Computed values

Within a mean-field microkinetic model on r2SCAN+rVV10//rev-vdW-DF2 (worse than guessing on published processes), thermal ALD of NbSi2 on Si-terminated NbSi2(10-12) from NbH3Cp2, then SiH2Cl2 (doses: 10 Pa for 2 s then 100 Pa for 10 s, with 5 s purges) (remark: this model missed its lab check; the model has no sink for the precursor's carbon, so any that stays limits growth; some by-products' volatility is assumed; saturation is unsure, as dense layers rebuild the surface; no growth of NbSi2; that may be false, as this functional puts deposition too far uphill) is found to have a net growth per cycle (GPC) of Nb at 200 °C of 0.00 atoms/nm² and a net growth per cycle (GPC) of Si at 200 °C of 0.00 atoms/nm².